First-principles data

Crystal; Symmetry; Case; Functional; Remark; Result
CuNiZr₄; Cmmm; -; r2SCAN+rVV10; -; formation energy -0.18 eV per atom
ordered ZnS₀.₂₅Se₀.₂₅Te₀.₅; Cm; uniaxial strain ε = -3% along [010]; N12; -; "energy relative to the unstrained cell 5.642 meV/atom; uniaxial stress, positive in tension -2.353 GPa"
Ca₂GeTe₃; P-3m1; -; PET-OMAD-S (machine-learned potential); -; lowest optical phonon at the zone centre (negative if imaginary) 59.76 cm⁻¹
CuPd₂Al; Fm-3m; -; DFT (PBEsol); -; volume 13.4 Å³ per atom
TiRuTe; F-43m; -; PET-OMAD-S (machine-learned potential); without LO-TO splitting; highest zone-center phonon frequency 202 cm⁻¹
Au₅V; P2/m; +1.5% biaxial (001) strain at constant perpendicular cell length; vdW-DF2; -; net magnetic moment 0.00 μB per atom
gallium(I) chloride; C2/m; [100]–[010] shear strain: +2.4%; optPBE-vdW; -; "energy relative to the unstrained cell 0.578 meV/atom; shear stress 0.268 GPa"
Cu₂Ca₃; Immm; -; hybrid DFT (HSE06); -; theoretical band gap 0.00 eV
YTeCl; P4/nmm; -; vdW-DF2; -; bulk modulus 57 GPa
Ag₃La₂Si; Pmm2; cell parameters taken from La₂Pt₃Si; DFT (PBEsol); -; "mean distance to the nearest neighbour 2.698 Å; mean distance from the Ag site to its first shell of neighbours 2.523 Å"
ordered Lu₂Hf₀.₅Zr₀.₅N₃; C2/m; -; HSE12; -; theoretical band gap 0.00 eV
Ge2SSe; I41/amd; at 2 GPa; DFT (PBEsol); without LO-TO splitting; highest zone-center phonon frequency 200 cm⁻¹
Rh2CdZn3; Cmmm; -; hybrid DFT (HSE06); -; theoretical band gap 0.00 eV
Zr₃As; Pm-3n; -; r2SCAN+SOC; -; density of states within about 0.2 eV of the Fermi level 1.192 states/eV per atom
PtAgCu; I4mm; on the lattice of AuAgCu; HISS+SOC; -; "density of states within about 0.2 eV of the Fermi level 0.283 states/eV per atom; mean Fermi velocity 10.80 10⁵ m/s"
GaNa₂LuS₄; I-4; cell parameters taken from LuAg₂GaS₄; SCAN; -; theoretical smallest direct gap 3.369 eV
HfMgF₆; Fm-3m; -; DFT (PBEsol); -; volume 15.8 Å³ per atom
ordered Sc₀.₂₅Ga₀.₅Al₀.₂₅N; P2/m; -; DFT (PBEsol); -; bulk modulus 231 GPa
Pt₃TeSe₅; R3; -; rVV10; -; formation energy -0.35 eV per atom
Sn₂AgNi₂; P3m1; -; DFT (PBEsol); -; volume 16.6 Å³ per atom
AlBNP; Pmm2; (010) biaxial strain, ε = -3%; DFT (r2SCAN); -; "density of states within about 0.2 eV of the Fermi level 0.149 states/eV per atom; mean in-plane stress, positive in tension -6.557 GPa"
HfZr3S8; Pm; -; DFT-LDA; doubtful: it includes the strain energy of another functional's geometry; energy of mixing from HfS2 and ZrS2 in the R-3m structure 0.574 meV/atom
SrZrN2; R-3m; -; DFT (r2SCAN); -; volume 14.6 Å³ per atom
BaLa2SnO6; R3; -; r2SCAN+D3(BJ); -; mean electron effective mass 0.53 electron masses
ordered CsMg₀.₅Zn₀.₅AgSe₂; C222; -; LAK; doubtful: it includes the strain energy of another functional's geometry; formation energy -1.02 eV per atom
Sc₆Mg₂N; Fm-3m; -; MACE-MPA-0 (machine-learned potential); -; formation energy -0.44 eV per atom
KSmSe2; R-3m; at 1.5 GPa; DFT (PBEsol); -; "lattice constant a 4.217 Å; lattice constant c 22.11 Å; density 5.084 g/cm³; mean distance to the nearest neighbour 2.974 Å; shortest distance from Sm to its first shell of neighbours 2.887 Å; longest distance from Sm to its first shell of neighbours 2.887 Å"
InGa2AlSb4; R3m; -; MGGAC; -; hole mass (harmonic mean over directions) 0.192 m_e
GaLuCsF₇; Amm2; -; DFT (r2SCAN); -; formation energy -3.46 eV per atom
Sn₂Mn₂Ba; I4/mmm; [100]–[001] shear strain: +0.75%; MACE-MPA-0 (machine-learned potential); without LO-TO splitting; highest zone-center phonon frequency 167 cm⁻¹
CuRuTi₂; Fm-3m; -; hybrid DFT (HSE06); -; "elastic constant C44 79.90 GPa; Poisson's ratio (Hill average) 0.363"
Zn₃S₂Te; I-4m2; uniaxial strain ε = -1.5% along [001]; DFT-LDA; -; theoretical band gap 1.03 eV